crystal, case, functional, remark, result
short-circuited metal-ferroelectric-metal capacitor of P4mm PbTiO3(001) with SrO-terminated SrRuO3(001) as the metal, "13 cation planes thick, ending in TiO2, cubic perovskite SrRuO3 strained to fit the film, abrupt single-domain model, polarity named as it started, at the interface that the polarization points away from", r2SCAN+rVV10, not checked against measurements; the film lost most of its polarization as it relaxed, areal density of contacts between titanium in the film and strontium in the electrode 26.6 per nm²; length of the shortest contact between titanium in the film and strontium in the electrode 3.35 Å; mean interfacial bond length between film Ti and electrode Sr 3.35 Å; areal density of contacts between lead in the film and strontium in the electrode 6.6 per nm²; length of the shortest contact between lead in the film and strontium in the electrode 3.93 Å; mean interfacial bond length between film Pb and electrode Sr 3.93 Å
short-circuited metal-ferroelectric-metal capacitor of P4mm BaTiO3(001) with SrO-terminated SrRuO3(001) as the metal, "21 cation planes thick, ending in TiO2, cubic perovskite SrRuO3 strained to fit the film, abrupt single-domain model, at the interface that the polarization points toward", r2SCAN+rVV10, not checked against measurements, areal density of contacts between titanium in the film and strontium in the electrode 25.4 per nm²; length of the shortest contact between titanium in the film and strontium in the electrode 3.40 Å; mean interfacial bond length between film Ti and electrode Sr 3.40 Å; areal density of contacts between barium in the film and strontium in the electrode 6.4 per nm²; length of the shortest contact between barium in the film and strontium in the electrode 3.97 Å; mean interfacial bond length between film Ba and electrode Sr 3.97 Å
a shorted capacitor of tetragonal (P4mm) PbTiO3 (001) between SrO-ended SrNbO3(001) electrodes, "17 cation planes thick, ending in TiO2, cubic perovskite SrNbO3 strained to fit the film, abrupt single-domain model, at the interface that the polarization points away from", r2SCAN+rVV10, not checked against measurements, areal density of contacts between titanium in the film and strontium in the electrode 26.6 per nm²; length of the shortest contact between titanium in the film and strontium in the electrode 3.36 Å; mean interfacial bond length between film Ti and electrode Sr 3.36 Å